Calculated properties

Within HSE06 on r²SCAN+rVV10 geometries, K in place of Pb at the 180° domain wall on (100) in tetragonal PbTiO3 (with a and b clamped to SrTiO3, charge -1, defect at (0, 0, 0) of the non-polar parent's cell, one defect per 65 Å² of wall, wall moving held flat) (remark: not checked against measurements; uncorrected for its images' field, which can attract the wall; may not be converged with the cell's length) is found to have an Eb (wall step through the defect, easier direction) of 0.316 eV, an activation energy for the domain wall to step through the defect (harder direction) of 0.477 eV, a ΔE_barrier for the DW to pass the defect, overall, easier direction of 0.595 eV and an overall migration barrier of the domain wall past the defect in the harder direction of 0.596 eV.
Within LDA on r²SCAN+rVV10 geometries, Y_Zr–V_O complex at the 180° (010) domain wall in orthorhombic Pca2_1 ZrO2 (with the tetragonal pattern reversed and the polar layers in register, which is locally Pbca, charge +1, defect at (0, 0, 0) and (0.25, -0.25, -0.25) of the non-polar parent's cell, 3-fold O site, one defect per 54 Å² of wall, wall moving with oxygen crossing the cation plane) (remark: not checked against measurements; the defect partly reverses its neighbours; the defect changes its form as the wall passes; a layer can be half reversed, so the wall's places are only nominal; a lower path may be missing; uncorrected for its images' field, which can attract the wall) is found to have an Eb (wall step through the defect, easier direction) of 0.910 eV, an activation energy for the domain wall to step through the defect (harder direction) of 1.216 eV, a ΔE_barrier for the DW to pass the defect, overall, easier direction of 1.300 eV and an overall migration barrier of the domain wall past the defect in the harder direction of 1.490 eV.
a missing O atom at the (010) 180° domain wall of ferroelectric orthorhombic Hf0.5Zr0.5O2 (space group Pca2₁) (with the tetragonal pattern reversed and the polar layers in register, which is locally Pbca, cations ordered in planes that alternate along c, at +1% biaxial strain across the polar axis, charge +2, defect at (0.25, 0.25, 0.25) of the non-polar parent's cell, 4-fold O site, one defect per 53 Å² of wall, wall moving with oxygen crossing the cation plane) was studied in HSE06 on r²SCAN+rVV10 geometries (remark: not checked against measurements; uncorrected for its images' field, which can attract the wall), where its Eb (wall step through the defect, easier direction) equals 1.358 eV, its activation energy for the domain wall to step through the defect (harder direction) equals 1.384 eV, its ΔE_barrier for the DW to pass the defect, overall, easier direction equals 1.380 eV and its overall migration barrier of the domain wall past the defect in the harder direction equals 1.441 eV.
Within r²SCAN on r²SCAN+rVV10 geometries, substitutional lanthanum at the Hf site in the 180° polarization domain wall lying on (010) in Pca2_1 HfO2 (with the tetragonal pattern kept and the polar layers in register, at -1% biaxial strain across the polar axis, charge -1, defect at (0, 0, 0) of the non-polar parent's cell, one defect per 53 Å² of wall, wall moving with oxygen staying in its cation tetrahedron) (remark: not checked against measurements; the wall slides freely from some places; uncorrected for its images' field, which can attract the wall) is found to have an Eb (wall step through the defect, easier direction) of 0.026 eV, an activation energy for the domain wall to step through the defect (harder direction) of 0.549 eV, a ΔE_barrier for the DW to pass the defect, overall, easier direction of 0.506 eV and an overall migration barrier of the domain wall past the defect in the harder direction of 0.753 eV.
Ta in place of Ga at the 180° domain wall on (10-10) in wurtzite GaN (the zigzag inversion boundary IDB*, charge +2, one defect per 99 Å² of wall, wall moving held flat) was studied in HSE06 on r²SCAN+rVV10 geometries (remark: not checked against measurements; uncorrected for its images' field, which can attract the wall), where its Eb (wall step through the defect, easier direction) equals 2.679 eV, its activation energy for the domain wall to step through the defect (harder direction) equals 2.897 eV, its ΔE_barrier for the DW to pass the defect, overall, easier direction equals 3.625 eV and its overall migration barrier of the domain wall past the defect in the harder direction equals 3.697 eV.
Nb in place of Ti at the 180° domain wall on (110) in tetragonal PbTiO3 (with a and b clamped to SrTiO3, charge +1, defect at (0.5, 0.5, 0.5) of the non-polar parent's cell, one defect per 91 Å² of wall) was studied in PBEsol on r²SCAN+rVV10 geometries (remark: not checked against measurements; uncorrected for its images' field, which can attract the wall), where its Eb (wall step through the defect, easier direction) equals 0.284 eV, its activation energy for the domain wall to step through the defect (harder direction) equals 0.285 eV, its ΔE_barrier for the DW to pass the defect, overall, easier direction equals 0.384 eV and its overall migration barrier of the domain wall past the defect in the harder direction equals 0.384 eV.
N in place of O at the 180° domain wall on (100) in polar orthorhombic (Pca21) HfO2 (with the tetragonal pattern kept and the polar layers in register, charge -1, defect at (0.25, 0.25, 0.25) of the non-polar parent's cell, 4-fold O site, one defect per 51 Å² of wall, wall moving with oxygen staying in its cation tetrahedron) was studied in LDA on r²SCAN+rVV10 geometries (remark: not checked against measurements; the fixed cell favours places midway through a step; depends on the cell's width; uncorrected for its images' field, which can attract the wall), where its Eb (wall step through the defect, easier direction) equals 0.364 eV, its activation energy for the domain wall to step through the defect (harder direction) equals 0.382 eV, its ΔE_barrier for the DW to pass the defect, overall, easier direction equals 0.415 eV and its overall migration barrier of the domain wall past the defect in the harder direction equals 0.454 eV.
Within HSE06 on r²SCAN+rVV10 geometries, Sr substituting for Al at the 180° domain wall on (10-10) in wurtzite AlN (the zigzag inversion boundary IDB*, charge -1, one defect per 93 Å² of wall, wall moving held flat) (remark: not checked against measurements; uncorrected for its images' field, which can attract the wall) is found to have an Eb (wall step through the defect, easier direction) of 3.489 eV, an activation energy for the domain wall to step through the defect (harder direction) of 3.766 eV, a ΔE_barrier for the DW to pass the defect, overall, easier direction of 3.699 eV and an overall migration barrier of the domain wall past the defect in the harder direction of 3.786 eV.
Hf substituting for Al at the 180° domain wall on (10-10) in wurtzite AlN (the zigzag inversion boundary IDB*, at -2% biaxial strain across the polar axis, charge +1, one defect per 92 Å² of wall, wall moving held flat) was studied in r²SCAN+rVV10 (remark: not checked against measurements; uncorrected for its images' field, which can attract the wall), where its Eb (wall step through the defect, easier direction) equals 3.503 eV, its activation energy for the domain wall to step through the defect (harder direction) equals 3.635 eV, its ΔE_barrier for the DW to pass the defect, overall, easier direction equals 3.883 eV and its overall migration barrier of the domain wall past the defect in the harder direction equals 3.885 eV.
substitutional beryllium at the Hf site in the 180° polarization domain wall lying on (010) in Pca2_1 Hf0.5Zr0.5O2 (with the tetragonal pattern reversed and the polar layers in register, which is locally Pbca, cations ordered in planes that alternate along c, charge -2, defect at (0, 0, 0) of the non-polar parent's cell, one defect per 53 Å² of wall, wall moving with oxygen crossing the cation plane) was studied in LDA on r²SCAN+rVV10 geometries (remark: not checked against measurements; uncorrected for its images' field, which can attract the wall), where its Eb (wall step through the defect, easier direction) equals 0.840 eV, its activation energy for the domain wall to step through the defect (harder direction) equals 0.904 eV, its ΔE_barrier for the DW to pass the defect, overall, easier direction equals 0.914 eV and its overall migration barrier of the domain wall past the defect in the harder direction equals 0.932 eV.
substitutional nitrogen at the O site in the 180° polarization domain wall lying on (100) in Pca2_1 Hf0.5Zr0.5O2 (with the tetragonal pattern kept and the polar layers in register, cations ordered in planes that alternate along c, charge -1, defect at (0.25, 0.25, 0.25) of the non-polar parent's cell, 4-fold O site, one defect per 51 Å² of wall, wall moving with oxygen staying in its cation tetrahedron) was studied in r²SCAN+rVV10 (remark: not checked against measurements; the fixed cell favours places midway through a step; depends on the cell's width; uncorrected for its images' field, which can attract the wall), where its Eb (wall step through the defect, easier direction) equals 0.329 eV, its activation energy for the domain wall to step through the defect (harder direction) equals 0.330 eV, its ΔE_barrier for the DW to pass the defect, overall, easier direction equals 0.402 eV and its overall migration barrier of the domain wall past the defect in the harder direction equals 0.417 eV.
Si substituting for Al at the 180° domain wall on (10-10) in wurtzite AlN (the zigzag inversion boundary IDB*, at +2% biaxial strain across the polar axis, charge +1, one defect per 93 Å² of wall, wall moving held flat) was studied in HSE06 on r²SCAN+rVV10 geometries (remark: not checked against measurements; uncorrected for its images' field, which can attract the wall), where its Eb (wall step through the defect, easier direction) equals 3.006 eV, its activation energy for the domain wall to step through the defect (harder direction) equals 3.149 eV, its ΔE_barrier for the DW to pass the defect, overall, easier direction equals 3.070 eV and its overall migration barrier of the domain wall past the defect in the harder direction equals 3.149 eV.
Within PBEsol on r²SCAN+rVV10 geometries, an Mg_Al–O_N complex at the 180° domain wall lying in the (10-10) plane of wurtzite AlN (the zigzag inversion boundary IDB*, charge 0, defect at (0.333, 0.667, 0) and (0.333, 0.667, -0.5) of the non-polar parent's cell, one defect per 93 Å² of wall, wall moving held flat) (remark: not checked against measurements) is found to have an Eb (wall step through the defect, easier direction) of 2.817 eV, an activation energy for the domain wall to step through the defect (harder direction) of 2.963 eV, a ΔE_barrier for the DW to pass the defect, overall, easier direction of 3.023 eV, an overall migration barrier of the domain wall past the defect in the harder direction of 3.430 eV and an Eb of the pristine domain wall (same wall area) of 2.868 eV.
Yb in place of Al at the 180° domain wall on (10-10) in wurtzite AlN (the zigzag inversion boundary IDB*, charge 0, one defect per 185 Å² of wall, wall moving held flat) was studied in PBEsol on r²SCAN+rVV10 geometries (remark: not checked against measurements), where its Eb (wall step through the defect, easier direction) equals 5.522 eV, its activation energy for the domain wall to step through the defect (harder direction) equals 5.662 eV, its ΔE_barrier for the DW to pass the defect, overall, easier direction equals 5.665 eV, its overall migration barrier of the domain wall past the defect in the harder direction equals 5.665 eV and its Eb of the pristine domain wall (same wall area) equals 5.594 eV.
B substituting for Ga at the 180° domain wall on (10-10) in wurtzite GaN (the zigzag inversion boundary IDB*, charge 0, one defect per 99 Å² of wall, wall moving held flat) was studied in LDA on r²SCAN+rVV10 geometries (remark: not checked against measurements), where its Eb (wall step through the defect, easier direction) equals 3.236 eV, its activation energy for the domain wall to step through the defect (harder direction) equals 3.252 eV, its ΔE_barrier for the DW to pass the defect, overall, easier direction equals 3.636 eV, its overall migration barrier of the domain wall past the defect in the harder direction equals 3.636 eV and its Eb of the pristine domain wall (same wall area) equals 3.459 eV.
Within r²SCAN+rVV10, substitutional zirconium at the Hf site in the 180° polarization domain wall lying on (010) in Pca2_1 HfO2 (with the tetragonal pattern kept and the polar layers in register, charge 0, defect at (0, 0, 0) of the non-polar parent's cell, one defect per 53 Å² of wall, wall moving with oxygen staying in its cation tetrahedron) (remark: not checked against measurements) is found to have an Eb (wall step through the defect, easier direction) of 0.213 eV, an activation energy for the domain wall to step through the defect (harder direction) of 0.247 eV, a ΔE_barrier for the DW to pass the defect, overall, easier direction of 0.293 eV, an overall migration barrier of the domain wall past the defect in the harder direction of 0.297 eV and an Eb of the pristine domain wall (same wall area) of 0.264 eV.
substitutional strontium at the Zr site in the 180° polarization domain wall lying on (010) in Pca2_1 ZrO2 (with the tetragonal pattern kept and the polar layers in register, charge -2, defect at (0, 0, 0) of the non-polar parent's cell, one defect per 54 Å² of wall, wall moving with oxygen staying in its cation tetrahedron) was studied in HSE06 on r²SCAN+rVV10 geometries (remark: not checked against measurements; the periodic cell distorts the wall's potential step; the wall slides freely from some places; uncorrected for its images' field, which can attract the wall), where its Eb (wall step through the defect, easier direction) equals 0.104 eV, its activation energy for the domain wall to step through the defect (harder direction) equals 0.112 eV, its ΔE_barrier for the DW to pass the defect, overall, easier direction equals 0.244 eV and its overall migration barrier of the domain wall past the defect in the harder direction equals 0.255 eV.
a vacancy of O at the 180° domain wall on (21-30) in wurtzite ZnO (an IDB* with a kink every 2½ cells, whose step moves those kinks, charge 0, one defect per 89 Å² of wall) was studied in HSE06 on r²SCAN+rVV10 geometries (remark: not checked against measurements), where its Eb (wall step through the defect, easier direction) equals 0.352 eV, its activation energy for the domain wall to step through the defect (harder direction) equals 0.353 eV, its ΔE_barrier for the DW to pass the defect, overall, easier direction equals 0.594 eV, its overall migration barrier of the domain wall past the defect in the harder direction equals 0.596 eV and its Eb of the pristine domain wall (same wall area) equals 0.486 eV.
Within PBEsol on r²SCAN+rVV10 geometries, Ga substituting for Zn at the 180° domain wall on (21-30) in wurtzite ZnO (an IDB* with a kink every 2½ cells, whose step moves those kinks, charge +1, one defect per 89 Å² of wall) (remark: not checked against measurements; uncorrected for its images' field, which can attract the wall) is found to have an Eb (wall step through the defect, easier direction) of 0.514 eV, an activation energy for the domain wall to step through the defect (harder direction) of 0.514 eV, a ΔE_barrier for the DW to pass the defect, overall, easier direction of 0.563 eV and an overall migration barrier of the domain wall past the defect in the harder direction of 0.578 eV.
Within LDA on r²SCAN+rVV10 geometries, Ta replacing Ti at the 180° (100) DW in tetragonal-phase BaTiO3 (with a and b clamped to SrTiO3, charge +1, defect at (0.5, 0.5, 0.5) of the non-polar parent's cell, one defect per 65 Å² of wall, wall moving held flat) (remark: not checked against measurements; uncorrected for its images' field, which can attract the wall; may not be converged with the cell's length) is found to have an Eb (wall step through the defect, easier direction) of 0.242 eV, an activation energy for the domain wall to step through the defect (harder direction) of 0.242 eV, a ΔE_barrier for the DW to pass the defect, overall, easier direction of 0.356 eV and an overall migration barrier of the domain wall past the defect in the harder direction of 0.357 eV.
La_Hf–V_O complex at the 180° (010) domain wall in orthorhombic Pca2_1 Hf0.5Zr0.5O2 (with the tetragonal pattern reversed and the polar layers in register, which is locally Pbca, cations ordered in planes that alternate along c, charge +1, defect at (0, 0, 0) and (0.25, -0.25, 0.25) of the non-polar parent's cell, 3-fold O site, one defect per 53 Å² of wall, wall moving with oxygen crossing the cation plane) was studied in PBEsol on r²SCAN+rVV10 geometries (remark: not checked against measurements; the defect's form is only metastable; uncorrected for its images' field, which can attract the wall), where its Eb (wall step through the defect, easier direction) equals 0.694 eV, its activation energy for the domain wall to step through the defect (harder direction) equals 0.872 eV, its ΔE_barrier for the DW to pass the defect, overall, easier direction equals 0.889 eV and its overall migration barrier of the domain wall past the defect in the harder direction equals 0.956 eV.
La_Zr–V_O complex at the 180° (010) domain wall in orthorhombic Pca2_1 ZrO2 (with the tetragonal pattern reversed and the polar layers in register, which is locally Pbca, charge +1, defect at (0, 0, 0) and (0.25, -0.25, 0.25) of the non-polar parent's cell, 3-fold O site, one defect per 54 Å² of wall, wall moving with oxygen crossing the cation plane) was studied in PBEsol on r²SCAN+rVV10 geometries (remark: not checked against measurements; the defect's form is only metastable; uncorrected for its images' field, which can attract the wall), where its Eb (wall step through the defect, easier direction) equals 0.640 eV, its activation energy for the domain wall to step through the defect (harder direction) equals 0.794 eV, its ΔE_barrier for the DW to pass the defect, overall, easier direction equals 0.797 eV and its overall migration barrier of the domain wall past the defect in the harder direction equals 0.863 eV.
a N vacancy at the 180° domain wall on (21-30) in wurtzite AlN (an IDB* with a kink every 2½ cells, whose step moves those kinks, charge +3, one defect per 82 Å² of wall) was studied in r²SCAN+rVV10 (remark: not checked against measurements; one structure has almost no gap; uncorrected for its images' field, which can attract the wall), where its Eb (wall step through the defect, easier direction) equals 0.544 eV, its activation energy for the domain wall to step through the defect (harder direction) equals 0.553 eV, its ΔE_barrier for the DW to pass the defect, overall, easier direction equals 1.576 eV and its overall migration barrier of the domain wall past the defect in the harder direction equals 2.055 eV.
a vacancy of Pb paired with a vacancy of O at the 180° domain wall on (100) in tetragonal PbTiO3 (with a and b clamped to SrTiO3, charge 0, defect at (0, 0, 0) and (-0.5, -0.5, 0) of the non-polar parent's cell, one defect per 65 Å² of wall, wall moving held flat) was studied in HSE06 on r²SCAN+rVV10 geometries (remark: not checked against measurements; the defect partly reverses its neighbours; may not be converged with the cell's length), where its Eb (wall step through the defect, easier direction) equals 0.130 eV, its activation energy for the domain wall to step through the defect (harder direction) equals 0.247 eV, its ΔE_barrier for the DW to pass the defect, overall, easier direction equals 0.899 eV and its overall migration barrier of the domain wall past the defect in the harder direction equals 0.901 eV.
Within r²SCAN on r²SCAN+rVV10 geometries, V_Ga–O_N at the 180° (10-10) DW in w-GaN (the zigzag inversion boundary IDB*, charge -2, defect at (0.333, 0.667, 0) and (0.333, 0.667, -0.5) of the non-polar parent's cell, one defect per 99 Å² of wall, wall moving held flat) (remark: not checked against measurements; the defect partly reverses its neighbours; uncorrected for its images' field, which can attract the wall) is found to have an Eb (wall step through the defect, easier direction) of 2.121 eV, an activation energy for the domain wall to step through the defect (harder direction) of 2.690 eV, a ΔE_barrier for the DW to pass the defect, overall, easier direction of 3.708 eV and an overall migration barrier of the domain wall past the defect in the harder direction of 4.715 eV.
Within HSE06 on r²SCAN+rVV10 geometries, Zn in place of Li at the 180° domain wall on (11-20) in R3c LiNbO3 (the Y wall, charge +1, defect at (0.25, 0.25, 0.25) of the non-polar parent's rhombohedral cell, one defect per 82 Å² of wall) (remark: not checked against measurements; uncorrected for its images' field, which can attract the wall) is found to have an Eb (wall step through the defect, easier direction) of 0.218 eV, an activation energy for the domain wall to step through the defect (harder direction) of 0.242 eV, a ΔE_barrier for the DW to pass the defect, overall, easier direction of 0.273 eV and an overall migration barrier of the domain wall past the defect in the harder direction of 0.274 eV.
Within HSE06 on r²SCAN+rVV10 geometries, substitutional fluorine at the O site in the 180° polarization domain wall lying on (010) in Pca2_1 HfO2 (with the tetragonal pattern kept and the polar layers in register, charge +1, defect at (0.25, 0.75, 0.25) of the non-polar parent's cell, 3-fold O site, one defect per 53 Å² of wall, wall moving with oxygen staying in its cation tetrahedron) (remark: not checked against measurements; uncorrected for its images' field, which can attract the wall) is found to have an Eb (wall step through the defect, easier direction) of 0.298 eV, an activation energy for the domain wall to step through the defect (harder direction) of 0.299 eV, a ΔE_barrier for the DW to pass the defect, overall, easier direction of 0.304 eV and an overall migration barrier of the domain wall past the defect in the harder direction of 0.304 eV.
Within PBEsol on r²SCAN+rVV10 geometries, substitutional fluorine at the O site in the 180° polarization domain wall lying on (100) in Pca2_1 Hf0.5Zr0.5O2 (with the tetragonal pattern reversed and the polar layers in register, cations ordered in planes that alternate along c, charge +1, defect at (0.25, 0.75, 0.25) of the non-polar parent's cell, 3-fold O site, one defect per 51 Å² of wall, wall moving with oxygen crossing the cation plane) (remark: not checked against measurements; uncorrected for its images' field, which can attract the wall) is found to have an Eb (wall step through the defect, easier direction) of 0.007 eV, an activation energy for the domain wall to step through the defect (harder direction) of 0.278 eV, a ΔE_barrier for the DW to pass the defect, overall, easier direction of 0.394 eV and an overall migration barrier of the domain wall past the defect in the harder direction of 0.408 eV.
the Gd-for-Hf substitution at a (011)-plane 90° domain wall with head-to-tail polarization in the Pca2_1 phase of HfO2 (a twin that exchanges b and c, by the operation (a,c,b), charge -1, defect at (0.5, 0.5, 0) of the non-polar parent's cell, one defect per 74 Å² of wall, wall moving with oxygen staying in its cation tetrahedron) was studied in HSE06 on r²SCAN+rVV10 geometries (remark: not checked against measurements; the periodic cell distorts the wall's potential step; the wall slides freely from some places; no true barrier, as the top lies below an end in this method; uncorrected for its images' field, which can attract the wall), where its Eb (wall step through the defect, easier direction) equals -0.010 eV and its activation energy for the domain wall to step through the defect (harder direction) equals 0.142 eV.
the Y-for-Hf substitution at a (011)-plane 90° domain wall with head-to-tail polarization in the Pca2_1 phase of Hf0.5Zr0.5O2 (a twin that exchanges b and c, by the operation (a,c,b), cations ordered in planes that alternate along a, charge -1, defect at (0, 0, 0) of the non-polar parent's cell, one defect per 75 Å² of wall, wall moving with oxygen staying in its cation tetrahedron) was studied in HSE06 on r²SCAN+rVV10 geometries (remark: not checked against measurements; the periodic cell distorts the wall's potential step; no true barrier, as the top lies below an end in this method; uncorrected for its images' field, which can attract the wall), where its Eb (wall step through the defect, easier direction) equals -0.002 eV and its activation energy for the domain wall to step through the defect (harder direction) equals 0.183 eV.
Within PBEsol on r²SCAN+rVV10 geometries, a proton bound to O at the 180° domain wall on (100) in tetragonal PbTiO3 (with a and b clamped to SrTiO3, charge +1, defect at (0, 0.5, 0.5) of the non-polar parent's cell, one defect per 65 Å² of wall, wall moving held flat) (remark: not checked against measurements; uncorrected for its images' field, which can attract the wall) is found to have an Eb (wall step through the defect, easier direction) of 0.252 eV, an activation energy for the domain wall to step through the defect (harder direction) of 0.414 eV, a ΔE_barrier for the DW to pass the defect, overall, easier direction of 0.514 eV and an overall migration barrier of the domain wall past the defect in the harder direction of 0.522 eV.
a vacancy of O at the 180° domain wall on (010) in polar orthorhombic (Pca21) HfO2 (with the tetragonal pattern reversed and the polar layers in register, which is locally Pbca, charge 0, defect at (0.25, 0.25, 0.25) of the non-polar parent's cell, 4-fold O site, one defect per 53 Å² of wall, wall moving with oxygen crossing the cation plane) was studied in PBEsol on r²SCAN+rVV10 geometries (remark: not checked against measurements), where its Eb (wall step through the defect, easier direction) equals 0.834 eV, its activation energy for the domain wall to step through the defect (harder direction) equals 0.844 eV, its ΔE_barrier for the DW to pass the defect, overall, easier direction equals 0.834 eV, its overall migration barrier of the domain wall past the defect in the harder direction equals 0.844 eV and its Eb of the pristine domain wall (same wall area) equals 0.806 eV.